Computed values

HSE06 predicts that Be5 Hf1 [P6/mmm, No. 191] (r2SCAN-relaxed structure) has a product ρλ of resistivity and mean free path (constant mean free path, along a) of 16.8 ×10⁻¹⁶ Ω m², a product ρλ of resistivity and mean free path (constant mean free path, along c) of 22.4 ×10⁻¹⁶ Ω m² and a product ρλ of resistivity and mean free path (constant mean free path, from the conductivity's mean over directions) of 18.3 ×10⁻¹⁶ Ω m².
r2SCAN + Boltzmann transport predicts that MnP-structured PtSi(010) with 1 Cl adatom/cell (surface cell area 134 Å²) (remark: this method missed its lab check on pure metals) has a diffuseness 1 - p of electron scattering (share of drift momentum lost, 0 if specular) of 0.552, an added resistivity times thickness per surface of a thick film (averaged over current directions) of 16.07 μΩ cm nm, an added resistivity times thickness per surface of a thick film (current along [100]) of 17.21 μΩ cm nm, an added resistivity times thickness per surface of a thick film (current along [001]) of 14.90 μΩ cm nm, a diffuse-scattering cross-section per defect of 32.8 Å² and a rise in resistivity times thickness over the clean surface's, scaled to one defect per nm² of 9.54 μΩ cm nm.
r2SCAN gives polar o-HfO₂ with 6.25% of the cations replaced by Sn (ε_biax = -2%, (001) film, one Hf₃₀Sn₂O₆₄ SQS, monodomain, axes: 1 long, 3 along P (P = 0 in fluorite)) (remark: not checked against measurements) a piezoelectric constant e33 of -0.80 C/m², a piezoelectric constant e31 of -1.28 C/m², a piezoelectric constant e32 of -1.48 C/m², a piezoelectric constant e15 of -0.14 C/m² and a piezoelectric constant e24 of 0.70 C/m².
PBEsol gives the band of the bend of NH bonded to Hf and Si (one mode per cell) at the reacting site after the step N-H* + HfCp(NMe2)3 → N-Hf(C5H5)(NMe2)2* + HNMe2 on β-phase Si₃N₄ (0001) surface with areal densities of 6.0 NH₂/nm² and 6.0 NH/nm² (cell covering 1.5 square nanometres) (remark: not checked against measurements; the product may have lower forms; rough, from few k-points) an infrared intensity (per cell, summed over both in-plane directions) of 90 km/mol.
r2SCAN molecular dynamics gives one impact of a neutral 8 eV He atom on clean (100) surface of tungsten (normal incidence, impact parameters 1.08 Å to top-layer W and 1.44 Å to W at depth 1.5 Å, slab at 0 K, depth measured from the topmost host atom, positive inward) (remark: one trajectory, not a mean) a gain in potential energy (at 23.5 fs) of 3.67 eV, a gain in potential energy (at 34.1 fs) of 3.94 eV, a gain in potential energy (at 38.4 fs) of 1.24 eV, a gain in potential energy (at 42 fs) of 0.48 eV, a gain in potential energy (at 49 fs) of 0.21 eV and a gain in potential energy (at 91.3 fs) of 0.43 eV.
HSE06 on r2SCAN geometries gives an In atom (bonded to 4 O; to 5 O without the defect; 3.78 Å from the defect) at an O vacancy holding one H (charge -1; as H on metal; the missing O was bonded to 1 In, 1 Ga and 2 Zn; nearest metals Ga at 1.7 Å, Zn at 1.9 Å, In at 2.4 Å, Zn at 2.5 Å and Ga at 3.5 Å) in a-InGaZnO₄ (cooling rate 3 K/ps) (remark: such values missed their lab check, which had only other elements; a learned potential made the glass; it may ionize in a larger cell; metals trap two of the electrons, and in HSE06 such forms are almost never as stable as charge +1) a quadrupole coupling C_Q of ¹¹⁵In of 200 MHz.
a collision-limit estimate on CCSD(T)//PBE0-D3(BJ) gives the gas-phase reaction Cu(nacnac)(NH3) → Cu(nacnac) + NH3 (nacnac: N,N'-dimethyl-2,4-pentanediiminato) (remark: not checked against measurements) a log10 of an upper bound on the high-pressure rate constant in s⁻¹ (200 °C) of 8.8, a log10 of an upper bound on the high-pressure rate constant in s⁻¹ (300 °C) of 10.1 and a log10 of an upper bound on the high-pressure rate constant in s⁻¹ (400 °C) of 11.0.
rev-vdW-DF2 gives the band of the O-H stretch of weakly hydrogen-bonded OH bonded to Sn (6 modes per cell) on hydroxylated rutile SnO2(110), with 4.7 terminal OH and 4.7 bridging OH per nm² (cell covering 1.3 square nanometres) (remark: not checked against measurements) an infrared intensity (per cell, field normal to the surface) of 59 km/mol.
r2SCAN gives a Zn atom (bonded to 4 O; 3.56 Å from the defect) at an O vacancy holding one H (charge +1; as H on metal; the missing O was bonded to 4 Zn; nearest metals Zn at 1.7 Å, Zn at 2.1 Å, Zn at 2.7 Å, Zn at 2.7 Å and Ga at 3.2 Å) in gallium zinc oxide (amorphous, 1 Ga per 5 Zn) (remark: such values missed their lab check; a learned potential made the glass) a quadrupole coupling C_Q of ⁶⁷Zn of 18.1 MHz and a field-gradient asymmetry η of 0.56.
r2SCAN with a full core hole gives an O atom (neighbours Ga at 1.85 Å (which has 4 O), Ga at 1.85 Å (4 O), Ga at 2.04 Å (6 O); 2.68 Å from the defect) at an O vacancy (charge +2; the missing O was bonded to 2 In and 1 Ga; nearest metals In at 2.4 Å, Ga at 2.6 Å, Ga at 2.8 Å, In at 3.0 Å and Ga at 3.2 Å) in amorphous In-Ga-Zn oxide (In:Ga:Zn = 1:2:1) (remark: such values missed their lab check; a learned potential made the glass) a shift of the onset of the O K-edge absorption (relative to the same atom without the defect) of 0.20 eV and a shift of the centroid of the O K-edge absorption (relative to the same atom without the defect) of -0.14 eV.
transition-state theory on r2SCAN+rVV10 gives SiH3(NSi2H6) adsorbed on Si(100)-(2×1), with one H on each dimer atom (1.18 nm² cell, gas at 10 Pa) (remark: not checked against measurements) a log10 of the equilibrium fractional coverage by the intact molecule, ignoring reactions (250 °C) of -9.6.
ωB97M-V//ωB97X-D3(BJ) gives gaseous SiH3CHSiH2CH3 (remark: not checked against measurements) an adiabatic ionization energy (the cation is rearranged) of 5.89 eV.